Simulation summary

| formula | space group | method | result |
|---|---|---|---|
| Cr1 Rh2 | I4/mmm, #139 | r2SCAN | (ρλ)_max (worst transport axis) 13.5 ×10⁻¹⁶ Ω m² |
| Fe1 O9 Sn2 Sr3 | P3̄m1, #164 | r2SCAN+U | (ρλ)_max (worst transport axis) 230 ×10⁻¹⁶ Ω m²; transport spin polarization P_t 100 % |
| Al1 Ca1 Ge1 | P6̄m2, #187 | r2SCAN | (ρλ)_max (worst transport axis) 84.9 ×10⁻¹⁶ Ω m² |
| Ag2 Mg5 Y1 | Immm, #71 | r2SCAN | (ρλ)_max (worst transport axis) 14.0 ×10⁻¹⁶ Ω m² |
| Ba1 Pt2 Zn3 | Cmcm, #63 | r2SCAN | (ρλ)_max (worst transport axis) 31.6 ×10⁻¹⁶ Ω m² |
| Al8 La1 Sc3 | R3m, #160 | r2SCAN | (ρλ)_max (worst transport axis) 25.4 ×10⁻¹⁶ Ω m² |
| Cu6 Ge2 Sr1 | P4/mmm, #123 | r2SCAN | (ρλ)_max (worst transport axis) 16.9 ×10⁻¹⁶ Ω m² |
| Ag3 Ga6 Zn2 | R3̄m, #166 | r2SCAN | (ρλ)_max (worst transport axis) 16.0 ×10⁻¹⁶ Ω m² |